| compound | space group | system | method | result |
|---|---|---|---|---|
| rucklidgeite (PbBi2Te4) | R-3m | (0001) surface | r2SCAN+rVV10 | ionization potential 5.66 eV |
| tetragonal Mo2Si | I4/mcm, #140 | - | a learned potential, harmonic, on a structure that the potential relaxed and DFT didn't | lowest optical phonon at Γ (negative if imaginary) by a learned potential 151 cm⁻¹; highest phonon at Γ without the LO shift by a learned potential 486 cm⁻¹; lowest phonon among the waves that double the cell (negative if imaginary) by a learned potential 124 cm⁻¹; most imaginary phonon (negative, or 0 if there is none) by a learned potential 0 cm⁻¹; top of the phonon spectrum by a learned potential 496 cm⁻¹; mean phonon frequency by a learned potential 250 cm⁻¹ |
| tetragonal AcC2 | I4/mmm, #139 | - | r2SCAN+rVV10 | magnetic moment 0.00 μB/atom |
| lanarkite-type Pb2MoO5(110) | - | - | r2SCAN+rVV10 | surface energy 0.46 J/m2 |